DFT results

| Crystal | Symmetry | Functional | Conduction-band effective mass [m_e] |
|---|---|---|---|
| Zn2SbI | No. 122 | r2SCAN+rVV10 | 0.14 |